## Li4BaAs2(10-11) slab [R-3m], d_slab = 11.4 Å
HSE06 results
calculated band gap: 1.65 eV

## SrMg5In6(010) slab [Cmmm], d_slab = 14.2 Å
LDA results
remark: doubtful: it includes the strain energy of another functional's geometry
surface energy: 0.84 J/m2

## Ti3CrPt12 [P4/mmm], neutral Vac(Pt) defect (site 3 of 5), supercell of 32 atoms
r2SCAN results
density of states within about 0.4 eV of the Fermi level: 0.568 states/eV per atom
spin polarisation near the Fermi level: 29.35 %
net spin moment of the cell: 7.025 μB
largest spin moment on one atom: 3.554 μB

## ZrSi2 [C2/c], V substituting for Zr, 1 in 10
SCAN+rVV10 results
density of states within about 0.4 eV of the Fermi level: 0.310 states/eV per atom

## ZrRuAl [P-62m], (10-10) surface, 21.0 Å film
PBEsol results
work function: 4.01 eV

## Ta3Ni2 [I4/mmm], neutral Ta(Ni) defect, supercell of 25 atoms
r²SCAN+SOC results
density of states within about 0.4 eV of the Fermi level: 0.815 states/eV per atom

## TaWMo, (100) film, ≈13-Å-thick layer
HSEsol+SOC results
calculated band gap: 0.00 eV

## Ta3Ir2PdGaAlIn [Pm]
PBEsol results
density of states within about 0.4 eV of the Fermi level: 0.493 states/eV per atom
energy of mixing from Ta3Ir2PdGaAl2 and Ta3Ir2PdGaIn2 in the Amm2 structure: 4.224 meV/atom

## AgCuAl2S4(100) slab [I-42m], d_slab = 10.6 Å
r2SCAN results
ionization potential: 6.04 eV

## Ti3Pd5 [P4/mmm], Be substituting for Pd (next to 2 Pd and 8 Ti), 5% Be
HSE12s results
density of states within about 0.4 eV of the Fermi level: 0.483 states/eV per atom

## SrMnBi2 [C2], neutral Vac(Bi) defect (8-fold site), supercell of 32 atoms
HSE06 results
largest spin moment on one atom: 4.265 μB

## ordered Sc0.5Ga0.5N [P3m1], Sn(Ga) defect, 1/9 substitution
LDA results
remark: doubtful: it includes the strain energy of another functional's geometry
substitution energy: 2.20 eV

## ordered In0.2Ga0.8As [I-4m2]
HSE06 results
calculated band gap: 0.96 eV
experiment: In0.2Ga0.8As (alloy, F-43m): band gap = 1.13 eV (film, 300 K, direct; epitaxial single crystal on (100) GaAs, n = 1e17-1e18 cm-3, electroreflectance)

## SrMgIn3(100) slab [I-4m2], d_slab = 4.7 Å
HISS results
remark: doubtful
density of states within about 0.2 eV of the Fermi level: 0.289 states/eV per atom

## ScSe2 [P-1], sheet, 2-layer
HSE06+D3 results
remark: doubtful
electron effective mass: 0.84 m_e

## niobium oxide dibromide (NbOBr2), sheet
r²SCAN+SOC results
electron affinity: 4.69 eV

## Ba2CuZnO4 [P4/mmm], neutral Vac(O) defect (5-fold site), supercell of 32 atoms
r2SCAN results
mean outward shift of the defect site's first shell of neighbours: 0.016 Å
largest shift of a host atom: 0.116 Å

## Ca2Au3InAl4 [P-4m2], neutral In(Au) defect (5-fold site), supercell of 30 atoms
HSE06 results
density of states within about 0.4 eV of the Fermi level: 0.344 states/eV per atom

## ZrPt5Zn4 [P4/mmm], neutral Vac(Pt) defect (site 2 of 3), pure-element reservoirs, 40-atom supercell
PBEsol results
formation energy: 2.36 eV

## TiV5W6(001) slab [Immm], d_slab = 13.0 Å
r²SCAN+SOC results
density of states within about 0.2 eV of the Fermi level: 0.993 states/eV per atom

## AgAu7CuSn2 [Cm]
PET-OMat-S (machine-learned potential) results
volume: 19.3 Å³/atom

## Ti2Sn(001) slab [I4/mmm], d_slab = 18.0 Å
r2SCAN results
surface energy: 2.75 J/m2

## potassium azide (KN3) [R-3m]
PBEsol+D3(BJ) results
calculated smallest direct gap: 4.523 eV

## WTi5C4Si2 [P3m1]
PBEsol results
density of states within about 0.4 eV of the Fermi level: 0.307 states/eV per atom

## VGeO4 [I-4], neutral interstitial vanadium, supercell of 30 atoms
HSE06 results
calculated gap between filled and empty levels: 0.838 eV
net spin moment of the cell: 10 μB
largest spin moment on one atom: 2.382 μB

## YPo(001) slab [Fm-3m], d_slab = 12.5 Å
TM results
remark: doubtful: it includes the strain energy of another functional's geometry
surface energy: 0.17 J/m2

## Ba2Rh [P42/mnm], (101) surface, 7.7 Å film
MS-PBEl results
density of states within about 0.2 eV of the Fermi level: 0.913 states/eV per atom

## Sc5Sb2P2Se [C2/m]
MS0 results
density of states within about 0.4 eV of the Fermi level: 0.240 states/eV per atom

## CrOF3 [P41], neutral F vacancy (site 2 of 3), 40-atom cell
HLE16 results
net spin moment of the cell: 9 μB
largest spin moment on one atom: 2.790 μB

## W2Mn4GeSi [P4/mmm]
mBEEF results
density of states within about 0.4 eV of the Fermi level: 0.360 states/eV per atom

## HfTiPd4Al2 [P-6m2], Si(Al) defect, 1/8 substitution
r2SCAN results
lattice constant a: 4.225 Å
lattice constant c: 8.394 Å
mean distance from the doped site to its 6 nearest neighbours: 2.514 Å
change in volume per atom: -0.481 %

## zinc-blende GaN [F-43m], Zr substituting for Ga, 1 in 16
SCAN results
remark: doubtful: it includes the strain energy of another functional's geometry
substitution energy: -0.44 eV